| Compound | Symmetry | Theory | Result |
|---|---|---|---|
| GdY2Mg3ZnGa2 | Amm2 | r2SCAN | NN Mg–Zn separation 2.81 Å; NN Mg–Ga separation 2.82 Å; NN Y–Zn separation 3.08 Å; NN Gd–Zn separation 3.10 Å |
| Rb4CeAc3S8 | R-3m | r2SCAN+rVV10 | NN Ce–S separation 2.91 Å; NN Ac–S separation 2.99 Å; NN Rb–S separation 3.37 Å |
| SrCuPuO5 | C2/c | r2SCAN+U | NN Cu–O separation 1.87 Å; NN Pu–O separation 1.93 Å; NN Sr–O separation 2.46 Å |
| RbCaPSe4 | P2_1/m | r2SCAN+rVV10 | NN P–Se separation 2.20 Å; NN Ca–Se separation 2.96 Å; NN Rb–Se separation 3.43 Å |
| AuGa4S7 | Pmn2_1 | r2SCAN+rVV10 | NN Ga–S separation 2.21 Å; NN Au–S separation 2.34 Å |
| Ni5RuZn4 | P4/mmm | r2SCAN | NN Ni–Zn separation 2.49 Å; NN Ni–Ru separation 2.55 Å |
| NiPt6Ga | P4/mmm | r2SCAN | NN Ni–Pt separation 2.73 Å; closest Pt–Pt contact distance 2.73 Å; NN Pt–Ga separation 2.75 Å |
| GaPuCl5 | C2/c | r2SCAN+rVV10 | NN Ga–Cl separation 2.33 Å; NN Pu–Cl separation 2.70 Å |
| SmZnGa | P6_3/mmc | r2SCAN | NN Zn–Ga separation 2.54 Å; NN Sm–Zn separation 3.16 Å |
| Ca3HfNb3N8 | R-3m | r2SCAN | NN Nb–N separation 2.13 Å; NN Hf–N separation 2.17 Å; NN Ca–N separation 2.42 Å |
| NiIrAu | P4/nmm | r2SCAN | NN Ni–Ir separation 2.57 Å; NN Ni–Au separation 2.71 Å |
| LiAgBi2S4 | P2/m | r2SCAN | NN Li–S separation 2.76 Å; NN Ag–S separation 2.77 Å; NN Bi–S separation 2.82 Å |
| Sc3Pd2In4 | P-6 | r2SCAN | NN Pd–In separation 2.72 Å; NN Sc–Pd separation 2.83 Å; closest In–In contact distance 2.87 Å |
| SmNiC2 | Amm2 | r2SCAN | closest C–C contact distance 1.36 Å; NN Ni–C separation 1.95 Å; NN Sm–C separation 2.70 Å |
| Ba3BiPu2O9 | Cm | r2SCAN+U | NN Pu–O separation 2.07 Å; NN Bi–O separation 2.17 Å; NN Ba–O separation 2.70 Å |
| Ba5Ga2Bi5 | C2/m | r2SCAN+rVV10 | NN Ga–Bi separation 2.77 Å; closest Bi–Bi contact distance 3.28 Å; NN Ba–Ga separation 3.29 Å; NN Ba–Bi separation 3.50 Å |
| CsK2HgF6 | P2_1/c | r2SCAN | NN Hg–F separation 2.08 Å; NN K–F separation 2.56 Å; NN Cs–F separation 2.83 Å |
| C4H10N2O2 | Pnma | r2SCAN+rVV10 | NN H–N separation 1.03 Å; NN C–H separation 1.09 Å; NN C–O separation 1.26 Å; NN C–N separation 1.32 Å |
| Nb3CoB7 | Cmcm | r2SCAN | closest B–B contact distance 1.70 Å; NN Co–B separation 2.15 Å; NN Nb–B separation 2.38 Å |
| Sc3RhGa2 | P4/mmm | r2SCAN | NN Sc–Rh separation 2.80 Å; NN Sc–Ga separation 2.88 Å |
| Sr2RuNbO6 | I4/m | r2SCAN | NN Nb–O separation 1.98 Å; NN Ru–O separation 2.01 Å; NN Sr–O separation 2.64 Å |
| CaZn2Bi2 | P-3m1 | r2SCAN+rVV10 | NN Zn–Bi separation 2.77 Å; NN Ca–Bi separation 3.24 Å |
| Ag5TeS6 | C2/m | r2SCAN | NN Ag–S separation 2.53 Å; NN Te–S separation 2.64 Å |
| La2RuZnC | P4/mmm | r2SCAN | NN Ru–C separation 1.95 Å; NN La–C separation 2.67 Å; NN La–Zn separation 3.30 Å |